{"formula": "Pd6Pt2Zn3Cd", "sg": "I4mm, No. 107", "xc": "PET-OMat-S (machine-learned potential)", "bulk modulus K [GPa]": 152}
{"formula": "HfCuZn", "sg": "P31m, No. 157", "case": "Cd substituting for Cu (next to 6 Hf and 3 Zn), site fraction 1/9", "xc": "PBEsol", "electronic DOS in a window of about ±0.4 eV centered on the Fermi energy [states/eV per atom]": 0.594}
{"formula": "MgCr2Te4", "sg": "Fd-3m, No. 227", "case": "neutral Mg antisite on the Cr site, 28-site supercell, all Δμ = 0 relative to the elemental phases", "xc": "PBEsol", "formation enthalpy [eV]": -0.9}
{"formula": "Mg5STe4", "sg": "I-4m2", "case": "(100) surface, 4.5 Å film", "xc": "r2SCAN", "remark": "doubtful: the cells may differ in a second way, such as a distortion that only some of them made, so their differences needn't come from the stated change", "specific surface energy [J m-2]": 0.4}
{"formula": "tetragonal dizinc titanate", "case": "Cu substituting for Zn (6-fold site), site fraction 1/8", "xc": "r2SCAN", "net spin magnetic moment per cell [μ_B]": 1, "maximum local spin moment [μ_B]": 0.675}
{"formula": "La2Pt3InGa4", "sg": "C222, No. 21", "case": "Cd substituting for Ga (site 1 of 3), site fraction 1/12", "xc": "r2SCAN", "electronic DOS in a window of about ±0.4 eV centered on the Fermi energy [states/eV per atom]": 0.545}
{"formula": "Li4Ba3Bi4", "sg": "C2/m", "case": "Ge substituting for Bi (6-fold site), 1 in 12", "xc": "MACE-MPA-0 (machine-learned potential)", "substitutional energy [eV]": 1.5}
{"formula": "Gd3InO6", "sg": "Cmc21", "case": "neutral In-on-Gd antisite (site 1 of 2), 40-atom cell", "xc": "PBEsol", "net spin magnetic moment per cell [μ_B]": 77, "maximum local spin moment [μ_B]": 6.866}
{"formula": "CdSnGe2O6", "sg": "C2/c", "case": "(001) surface, 10.5 Å film", "xc": "LDA", "E_vac − E_VBM [eV]": 6.0}
{"formula": "Ca2Pd2Cu4P5", "sg": "I4/mmm, No. 139", "case": "neutral Pd monovacancy, 26-site supercell, all Δμ = 0 relative to the elemental phases", "xc": "r2SCAN+SOC", "formation enthalpy [eV]": 0.8}
{"formula": "Ba2CrF6", "sg": "Cmce, No. 64", "xc": "PBEsol+DMFT", "largest persistent d-electron local moment in the paramagnet [μ_B]": 3.929, "maximum short-time (τ = 0) d-shell moment [μ_B]": 3.957}
{"formula": "Sr2Cu3O5(100) surface", "sg": "Cmmm, No. 65", "case": "5.8 Å thick layer", "xc": "BLYP", "calculated energy gap [eV]": 0.0}
{"formula": "AgCuAlInTe4", "sg": "I-4, No. 82", "xc": "HSE06", "energy relative to the composition-weighted average of AgCuAl2Te4 and AgCuIn2Te4 in their I-42m forms [meV atom⁻¹]": -2.715}
{"formula": "SrTcO3(100) surface", "sg": "C2/m, No. 12", "case": "12.2 Å thick layer", "xc": "HISS", "calculated energy gap [eV]": 2.2}
{"formula": "Ag4Cu3", "sg": "R-3m, No. 166", "xc": "r2SCAN", "a-axis lattice constant [Å]": 2.795, "lattice constant c [Å]": 46.40}
{"formula": "Ti5Si3O", "sg": "P63/mcm", "xc": "HSE06", "formation energy per atom [eV atom⁻¹]": -1.3}